Calculations on rhombohedral Si5C3 in R3m, #160 (uniaxial strain ∥ [0001]: -2%) with PBEsol yield an average volume per atom of 12.2 Å³ per atom.